Relaxed structures from a DFT study of interstitial O at the As core of the 90° Shockley partial in GaAs (F-43m)

They can include metastable forms and reference structures, such as a clean host or a free molecule. Learned potentials proposed many of the starting structures, and made any amorphous part.

The defect in the dipole's cell (As288Ga288O, charge -2), relaxed in r2SCAN:
577
Lattice="19.6274 -19.6999 0.0151 21.968 19.6999 -0.0305 0 0 16.0337" pbc="T T T"
As 20.421 -16.83 0.035
Ga 22.71 -16.002 0.024
As 15.685 -13.528 0.018
As 22.613 -13.546 0.012
Ga 18.003 -12.711 0.015
As 10.981 -10.257 0.017
As 17.977 -10.25 0.009
Ga 20.297 -9.434 0.002
As 20.34 -6.976 -0.001
Ga 8.601 -6.109 0.018
As 36.275 -3.797 0.037
As 8.512 -3.653 0.022
Ga 3.827 -2.863 0.028
As 18.545 -0.431 -0.006
As 38.3 -0.43 0.02
Ga 36.014 0.435 0.03
As 35.447 2.851 0
Ga 30.614 3.536 0.044
Ga 37.757 3.711 -0.005
As 30.609 6.059 0.016
As 23.578 6.159 -0.016
Ga 32.936 6.947 -0.001
Ga 19.005 6.977 -0.015
Ga 25.905 6.985 -0.014
As 19.034 9.418 -0.01
As 25.947 9.445 -0.011
Ga 21.327 10.259 -0.011
Ga 28.271 10.275 -0.009
As 14.423 12.65 -0.012
As 21.297 12.71 -0.006
As 28.251 12.737 -0.011
Ga 16.71 13.463 0.009
Ga 23.596 13.543 -0.007
As 23.495 15.995 -0.002
Ga 18.889 16.801 0.001
As 3.485 -0.411 0.101
Ga 1.154 0.417 0.064
Ga 7.909 0.402 0.062
Ga 31.68 -2.937 0.17
Ga 13.886 0.615 0.267
As 31.145 -0.561 0.645
Ga 11.644 0.611 1.304
As 28.926 -0.617 1.785
Ga 12.187 -6.054 1.944
As 12.251 -3.57 1.853
Ga 28.454 -3.009 1.946
Ga 24.341 0.424 1.942
As 10.963 2.932 1.891
Ga 26.987 3.68 1.947
Ga 8.702 7.024 1.942
As 16.958 -16.827 2.049
Ga 19.264 -15.998 2.043
As 19.159 -13.542 2.025
As 26.043 -13.499 1.989
Ga 14.51 -12.707 2.028
Ga 21.465 -12.723 2.016
As 21.437 -10.267 2.008
As 14.49 -10.235 2.014
As 28.312 -10.243 1.978
Ga 30.622 -9.477 1.997
Ga 9.818 -9.386 2.021
Ga 16.82 -9.42 2.017
Ga 23.738 -9.44 2.003
As 16.86 -6.956 2.018
As 23.772 -6.992 1.996
As 30.625 -7.048 1.998
As 9.835 -6.893 2.015
Ga 32.927 -6.28 2.018
Ga 26.077 -6.192 1.985
Ga 19.198 -6.148 2.007
As 32.91 -3.855 2.044
As 5.037 -3.664 2.039
As 19.331 -3.691 2.01
As 26.153 -3.748 1.979
Ga 21.674 -2.857 1.99
Ga 35.129 -2.931 2.009
Ga 14.695 -2.815 1.977
As 34.918 -0.461 1.952
As 21.985 -0.41 1.99
Ga 17.505 0.401 2.022
Ga 39.332 0.424 2.048
As 4.23 2.875 2.017
As 17.713 2.859 1.99
As 24.622 2.876 1.97
Ga 20.016 3.69 1.993
Ga 34.25 3.68 2.023
Ga 6.485 3.758 1.968
Ga 13.206 3.821 1.959
As 20.127 6.145 1.992
As 13.266 6.24 1.985
As 27.078 6.15 1.975
As 34.158 6.15 1.999
Ga 15.572 6.983 1.987
Ga 22.434 6.983 1.989
Ga 29.424 6.967 1.981
As 15.584 9.417 1.985
As 22.477 9.439 1.994
As 29.459 9.45 1.987
Ga 17.883 10.215 1.993
Ga 24.789 10.274 1.994
As 17.862 12.651 1.998
As 24.77 12.733 2
Ga 20.136 13.518 2
Ga 27.085 13.576 2.001
As 20.035 15.968 2.005
Ga 22.309 16.811 2.003
As 22.01 19.27 2.022
Ga 7.355 -2.787 2.071
As 15.213 -0.404 2.054
Ga 4.66 0.428 2.095
As 31.936 2.791 2.069
As 7.043 -0.333 2.213
Ga 32.632 0.375 2.27
As 11.757 -0.36 3.634
Ga 11.2 -2.75 3.914
As 25.507 -0.417 3.909
Ga 27.89 0.414 3.869
Ga 35.971 0.398 3.949
As 14.28 2.868 3.947
As 28.174 2.861 3.934
Ga 9.853 3.803 3.923
As 9.844 6.235 3.935
Ga 22.714 -15.997 4.04
As 15.675 -13.554 4.036
As 22.614 -13.542 4.023
Ga 17.992 -12.727 4.033
Ga 24.908 -12.708 4.009
As 17.974 -10.266 4.019
As 24.883 -10.254 4.003
As 10.982 -10.25 4.023
Ga 13.309 -9.393 4.012
Ga 20.292 -9.443 4.013
Ga 27.184 -9.434 3.988
As 20.342 -6.984 4.007
As 27.212 -6.988 3.992
As 13.333 -6.902 3.987
Ga 29.52 -6.199 3.999
Ga 15.691 -6.116 4.022
Ga 22.658 -6.149 4
Ga 8.68 -5.998 4.027
As 36.277 -3.805 3.99
As 22.792 -3.692 3.993
As 29.581 -3.749 3.984
As 15.791 -3.649 4.028
As 8.709 -3.49 4.037
Ga 3.795 -2.874 4.034
Ga 18.176 -2.856 4.011
Ga 25.115 -2.86 3.983
As 3.448 -0.42 4.046
Ga 14.058 0.393 4.043
Ga 20.869 0.411 4.014
As 35.426 2.828 4.041
As 21.149 2.864 3.991
As 7.569 2.999 3.996
Ga 30.576 3.647 3.974
Ga 16.578 3.674 3.986
Ga 23.479 3.703 3.975
Ga 37.744 3.683 4.041
As 16.682 6.126 3.986
As 30.59 6.128 3.98
As 23.592 6.164 3.986
Ga 12.137 7.017 3.99
Ga 18.982 6.953 3.996
Ga 25.922 6.992 3.978
Ga 32.933 6.96 3.991
As 12.135 9.441 3.991
As 19.016 9.404 4.001
As 25.97 9.462 3.991
Ga 14.446 10.198 3.995
Ga 21.313 10.245 3.998
Ga 28.3 10.311 3.989
As 14.434 12.623 4.005
As 21.283 12.698 4.006
As 28.312 12.794 3.996
Ga 16.714 13.458 3.992
Ga 23.581 13.532 4.003
As 23.474 15.984 4.01
Ga 18.888 16.797 4.014
As 20.419 -16.831 4.053
Ga 31.903 -3.049 4.095
As 18.523 -0.412 4.07
As 38.268 -0.44 4.061
Ga 1.121 0.412 4.06
Ga 8.075 0.611 4.299
As 32.489 -0.673 4.479
Ga 10.313 0.601 5.33
As 34.68 -0.661 5.73
As 28.788 -0.44 5.948
Ga 24.368 0.422 5.934
As 10.939 2.926 5.903
As 19.146 -13.563 6.039
As 26.037 -13.504 6.025
Ga 14.447 -12.776 6.03
Ga 21.455 -12.73 6.03
As 14.462 -10.286 6.013
As 21.435 -10.27 6.018
As 28.307 -10.258 5.99
Ga 16.796 -9.458 6.02
Ga 30.607 -9.481 6.005
Ga 9.816 -9.388 6.024
Ga 23.74 -9.43 6.004
As 30.607 -7.055 6.006
As 16.854 -6.99 6.01
As 23.784 -6.975 6.003
As 9.833 -6.897 6.029
Ga 32.919 -6.359 6.046
Ga 19.19 -6.168 6.009
Ga 26.092 -6.152 5.994
Ga 12.183 -6.054 6.009
As 5.008 -3.696 6.028
As 19.33 -3.709 6.001
As 26.203 -3.697 5.992
As 12.239 -3.566 6.006
Ga 35.146 -3.066 6.004
Ga 21.67 -2.87 5.995
Ga 28.518 -2.897 5.989
Ga 7.313 -2.809 6.023
As 22.027 -0.425 5.981
As 31.626 2.822 6.024
As 4.224 2.874 6.031
As 17.692 2.86 6
As 24.627 2.875 5.971
Ga 34.066 3.569 6.012
Ga 13.23 3.714 5.963
Ga 20.011 3.677 5.991
Ga 26.985 3.686 5.953
Ga 6.488 3.755 6.024
As 20.124 6.136 5.997
As 34.072 6.073 5.997
As 13.256 6.162 5.979
As 27.077 6.155 5.977
Ga 15.56 6.946 5.99
Ga 8.702 7.004 5.955
Ga 22.434 6.972 5.992
Ga 29.417 6.979 5.984
As 15.586 9.381 5.993
As 22.472 9.43 6.001
As 29.454 9.458 5.994
Ga 17.873 10.225 6.004
Ga 24.785 10.258 5.996
As 17.845 12.671 6.011
As 24.758 12.715 6.004
Ga 20.128 13.521 6.011
Ga 27.071 13.552 5.996
As 20.028 15.966 6.025
Ga 22.303 16.815 6.02
As 21.995 19.268 6.048
As 16.939 -16.891 6.07
Ga 19.24 -16.023 6.065
As 32.918 -3.954 6.084
Ga 14.652 -2.785 6.054
As 6.755 -0.4 6.105
Ga 4.471 0.41 6.083
Ga 17.332 0.413 6.068
Ga 31.064 0.414 6.08
As 14.937 -0.335 6.194
Ga 39.244 0.336 6.167
As 10.206 -0.388 7.638
Ga 10.825 -2.776 7.914
Ga 9.869 3.774 7.923
Ga 22.708 -16.003 8.046
As 15.593 -13.657 8.037
As 22.615 -13.545 8.031
Ga 17.932 -12.784 8.035
Ga 24.897 -12.678 8.016
As 10.973 -10.26 8.032
As 17.941 -10.305 8.027
As 24.877 -10.234 8.01
Ga 20.268 -9.465 8.021
Ga 13.307 -9.432 8.015
Ga 27.181 -9.427 7.991
As 13.359 -6.954 7.99
As 20.324 -6.999 8.018
As 27.208 -6.981 7.997
Ga 22.645 -6.16 8.009
Ga 29.515 -6.196 8.005
Ga 8.601 -6.113 8.034
Ga 15.709 -6.15 8.015
As 36.287 -3.771 8.042
As 8.513 -3.657 8.039
As 15.844 -3.692 8.008
As 22.777 -3.701 8.006
As 29.583 -3.748 7.998
Ga 31.877 -2.962 8.041
Ga 18.207 -2.876 8.009
Ga 25.1 -2.862 7.996
As 32.044 -0.494 8.039
As 37.898 -0.475 8.032
As 18.562 -0.432 8.003
As 25.386 -0.409 7.984
Ga 34.383 0.324 8.037
Ga 20.897 0.409 7.983
Ga 27.705 0.439 7.961
As 35.176 2.698 8.03
As 7.627 2.88 8.003
As 21.145 2.861 7.995
As 28.089 2.877 7.99
As 14.36 2.996 7.999
Ga 37.633 3.534 8.024
Ga 16.642 3.749 8.006
Ga 23.477 3.692 7.985
Ga 30.467 3.689 8.023
As 9.836 6.208 7.954
As 16.709 6.184 8.007
As 23.585 6.151 7.995
As 30.554 6.155 8.011
Ga 32.91 6.943 8.008
Ga 12.133 6.986 7.979
Ga 19.006 6.982 8.001
Ga 25.913 6.972 7.993
As 12.133 9.416 7.984
As 19.029 9.426 8.006
As 25.949 9.434 8.001
Ga 14.451 10.154 8.005
Ga 21.325 10.259 8.008
Ga 28.271 10.269 8.004
As 14.447 12.57 8.016
As 21.288 12.71 8.017
As 28.251 12.731 8.005
Ga 16.695 13.483 8.016
Ga 23.59 13.538 8.014
As 23.484 15.988 8.023
Ga 18.905 16.875 8.022
As 20.422 -16.847 8.06
Ga 3.816 -2.87 8.051
As 3.463 -0.42 8.131
Ga 1.117 0.391 8.101
Ga 7.916 0.399 8.081
Ga 13.891 0.614 8.282
Ga 11.649 0.609 9.319
As 12.252 -3.572 9.868
As 10.967 2.93 9.908
Ga 19.226 -16.025 10.042
As 19.137 -13.566 10.035
As 26.043 -13.502 10.003
Ga 14.439 -12.779 10.038
Ga 21.448 -12.732 10.027
As 14.457 -10.287 10.026
As 21.432 -10.273 10.022
As 28.306 -10.249 9.991
Ga 16.791 -9.454 10.03
Ga 30.612 -9.492 10.001
Ga 9.816 -9.391 10.042
Ga 23.738 -9.432 10.017
As 30.611 -7.066 10
As 16.845 -6.981 10.032
As 23.782 -6.979 10.012
As 9.835 -6.897 10.033
Ga 32.919 -6.354 10.015
Ga 19.183 -6.164 10.023
Ga 26.09 -6.154 10.001
Ga 12.186 -6.056 9.96
As 32.907 -3.95 10.01
As 19.319 -3.703 10.027
As 26.197 -3.701 9.999
Ga 21.66 -2.866 10.014
Ga 28.505 -2.888 9.993
Ga 14.695 -2.815 9.991
As 21.956 -0.415 10.023
As 28.747 -0.434 9.976
Ga 39.151 0.325 9.959
Ga 17.514 0.401 10.031
Ga 24.299 0.428 10.008
Ga 31.04 0.382 10.001
As 31.596 2.807 10.032
As 4.239 2.87 10.028
As 17.72 2.86 10.007
As 24.599 2.877 10.005
Ga 34.027 3.571 10.027
Ga 20.026 3.688 10.008
Ga 26.952 3.699 10.011
Ga 6.489 3.757 9.982
Ga 13.21 3.817 9.975
As 20.132 6.144 10.006
As 34.062 6.073 10.024
As 13.27 6.234 10.001
As 27.065 6.163 10.01
Ga 8.7 7.019 9.954
Ga 15.575 6.98 10.017
Ga 22.442 6.976 10.006
Ga 29.405 6.986 10.027
As 15.583 9.413 10.031
As 22.479 9.434 10.01
As 29.452 9.461 10.015
Ga 17.877 10.227 10.011
Ga 24.794 10.264 10.012
As 17.843 12.666 10.017
As 24.771 12.724 10.016
Ga 20.12 13.524 10.022
Ga 27.087 13.566 10.02
As 20.007 15.969 10.029
Ga 22.282 16.812 10.024
As 21.907 19.257 10.035
As 16.918 -16.894 10.052
As 5.039 -3.673 10.055
Ga 35.128 -3.06 10.076
Ga 7.356 -2.791 10.088
As 15.22 -0.404 10.067
Ga 4.666 0.422 10.102
As 7.048 -0.338 10.229
As 34.615 -0.659 10.353
As 11.762 -0.361 11.649
As 32.413 -0.634 11.688
Ga 11.202 -2.751 11.929
Ga 9.855 3.804 11.937
As 9.845 6.235 11.948
As 20.422 -16.832 12.041
Ga 22.715 -15.997 12.041
As 15.658 -13.563 12.041
As 22.614 -13.542 12.03
Ga 17.981 -12.734 12.039
Ga 24.907 -12.708 12.019
As 10.974 -10.261 12.045
As 17.967 -10.272 12.031
As 24.882 -10.255 12.016
Ga 13.301 -9.403 12.023
Ga 20.287 -9.447 12.026
Ga 27.181 -9.436 12.001
As 20.338 -6.989 12.021
As 27.208 -6.992 12.001
As 13.329 -6.909 11.999
Ga 22.654 -6.151 12.015
Ga 29.515 -6.214 11.999
Ga 15.686 -6.121 12.034
Ga 8.681 -6 12.045
As 29.582 -3.772 11.98
As 15.786 -3.653 12.043
As 22.788 -3.697 12.011
Ga 31.879 -3.01 11.98
Ga 3.795 -2.875 12.044
Ga 18.169 -2.86 12.028
Ga 25.108 -2.858 12.006
As 3.443 -0.422 12.041
As 25.418 -0.411 12.012
Ga 1.114 0.41 12.021
Ga 20.847 0.413 12.044
Ga 27.769 0.398 12.023
As 35.372 2.847 12.019
As 14.283 2.868 11.965
As 21.146 2.864 12.016
As 28.101 2.853 12.018
As 7.572 2.999 12.01
Ga 16.581 3.672 12.006
Ga 23.476 3.705 12.018
Ga 30.481 3.655 12.045
Ga 37.718 3.675 12.014
As 16.685 6.125 12.012
As 30.565 6.13 12.035
As 23.592 6.165 12.014
Ga 32.914 6.946 12.03
Ga 12.139 7.016 12.002
Ga 18.984 6.954 12.01
Ga 25.922 6.994 12.019
As 12.134 9.439 11.998
As 19.016 9.405 12.014
As 25.971 9.462 12.018
Ga 14.432 10.228 12.033
Ga 21.314 10.243 12.014
Ga 28.303 10.305 12.026
As 21.282 12.696 12.018
As 28.314 12.789 12.02
Ga 16.703 13.443 12.034
Ga 23.58 13.53 12.016
As 23.473 15.982 12.018
Ga 18.856 16.802 12.044
As 36.254 -3.828 12.085
As 8.711 -3.492 12.052
As 18.508 -0.415 12.09
As 38.151 -0.438 12.087
Ga 14.063 0.392 12.057
Ga 35.81 0.429 12.147
As 14.405 12.663 12.056
Ga 8.081 0.612 12.31
Ga 10.318 0.603 13.345
As 29.09 -0.477 13.888
As 10.939 2.93 13.921
As 19.164 -13.54 14.044
As 26.039 -13.501 14.037
Ga 14.473 -12.744 14.044
Ga 21.47 -12.719 14.037
As 14.473 -10.264 14.025
As 21.443 -10.26 14.03
As 28.315 -10.253 14.001
Ga 30.621 -9.473 14.01
Ga 9.816 -9.39 14.048
Ga 16.807 -9.444 14.033
Ga 23.746 -9.425 14.017
As 16.857 -6.979 14.024
As 23.79 -6.971 14.016
As 30.621 -7.047 14.006
As 9.833 -6.899 14.047
Ga 19.194 -6.163 14.024
Ga 26.101 -6.152 14.006
Ga 12.182 -6.056 14.024
As 5.011 -3.692 14.039
As 19.328 -3.707 14.018
As 26.225 -3.697 13.995
As 12.237 -3.568 14.022
Ga 21.666 -2.87 14.013
Ga 28.549 -2.893 13.989
Ga 7.317 -2.806 14.035
As 21.986 -0.423 14.022
Ga 31.667 0.337 14.003
Ga 24.306 0.428 14.003
Ga 39.347 0.421 14.033
As 31.751 2.804 14.013
As 4.221 2.878 14.037
As 17.689 2.855 14.019
As 24.621 2.877 14.021
Ga 34.158 3.597 14.04
Ga 13.23 3.717 13.98
Ga 20.005 3.678 14.012
Ga 26.987 3.691 14.032
Ga 6.488 3.758 14.035
As 20.122 6.136 14.014
As 34.108 6.093 14.028
As 13.254 6.168 13.997
As 27.075 6.157 14.027
Ga 8.706 7.009 13.967
Ga 15.555 6.958 14.01
Ga 22.43 6.975 14.013
As 15.579 9.399 14.018
As 22.472 9.432 14.017
As 29.46 9.441 14.033
Ga 17.877 10.215 14.024
Ga 24.784 10.264 14.017
As 17.853 12.656 14.036
As 24.76 12.72 14.018
Ga 20.132 13.517 14.025
Ga 27.072 13.557 14.013
As 20.036 15.971 14.031
Ga 22.312 16.817 14.027
As 22.046 19.28 14.034
As 16.965 -16.829 14.053
Ga 19.27 -15.998 14.05
Ga 32.888 -6.182 14.071
As 32.807 -3.73 14.13
Ga 35.106 -3.029 14.086
Ga 14.649 -2.787 14.07
As 6.757 -0.397 14.112
Ga 4.473 0.414 14.078
Ga 17.322 0.41 14.089
Ga 29.427 6.953 14.054
As 34.882 -0.581 14.196
As 14.93 -0.336 14.212
O 33.236 -0.261 14.825
As 10.201 -0.386 15.654
Ga 10.824 -2.774 15.93
Ga 27.844 0.356 15.867
Ga 9.866 3.779 15.94
Ga 24.894 -12.69 16.031
As 24.865 -10.252 16.026
Ga 27.166 -9.462 16.006
Ga 13.317 -9.422 16.032
As 27.176 -7.032 16.011
As 13.362 -6.947 16.007
Ga 29.483 -6.303 16.012
Ga 15.713 -6.145 16.032
Ga 22.66 -6.15 16.022
As 29.491 -3.899 15.996
As 15.843 -3.688 16.025
As 22.79 -3.694 16.016
Ga 18.206 -2.875 16.028
Ga 25.116 -2.86 15.992
As 25.463 -0.417 15.964
Ga 20.87 0.413 16.015
As 28.182 2.812 16.01
As 7.622 2.885 16.019
As 21.135 2.864 16.018
As 14.354 2.997 16.017
Ga 16.636 3.746 16.021
Ga 23.463 3.702 16.011
As 9.836 6.216 15.971
As 16.708 6.181 16.018
Ga 12.134 6.999 15.997
As 12.131 9.433 16.003
Ga 14.434 10.213 16.013
